DFT results

cesium rubidium neptunium oxide (Cs₂RbNpO₅) (Cmcm); DFT-r2SCAN; formation energy per atom: -2.3 eV atom⁻¹
FrRaBiThO₆ (P4₂/mmc); DFT-HSE06; calculated energy gap: 2.7 eV
Sb(NH3)Cl5 (Cm); r²SCAN+D4; ρ: 2.32 g cm⁻³; formation energy with respect to competing phases: 166 meV/atom
sodium lutetium antimonide (Na₃LuSb₂) (Pn3̄m); DFT-r2SCAN; net magnetization: 0.0 μ_B/atom
intermetallic Fe₈Rh₃Al (Pmmm); DFT-r2SCAN; ρ: 8.63 g cm⁻³; formation energy with respect to competing phases: 12 meV/atom; cohesive energy: 5.06 eV atom⁻¹; density of states at the Fermi level: 0.43 per eV per atom
barium scandium actinium oxide (BaSc₂Ac₂O₇) (I4/mmm); DFT-PBE; atomic volume: 15 A^3/atom
cesium aluminum chromium fluoride (Cs₃Al₂Cr₄F₂₁) (Cmcm); a learned potential, harmonic, on a structure that the potential relaxed and DFT didn't; MLIP-predicted lowest ω_opt(Γ) (< 0 if imaginary): 26 cm^-1; ω_max(Γ) (MLIP, no LO-TO splitting): 722 cm^-1; lowest phonon frequency at cell-doubling wavevectors from a machine-learning potential (negative if imaginary): -56 cm^-1; wavenumber of the largest imaginary mode from a machine-learned force field (written as negative, 0 if absent): -56 cm^-1; MLIP maximum phonon frequency: 732 cm^-1
thallium gold niobium oxide (Tl₂AuNbO₄) (P4/mmm); r²SCAN+rVV10; ρ: 9.86 g cm⁻³; formation energy with respect to competing phases: 51 meV/atom; cohesive energy: 4.96 eV atom⁻¹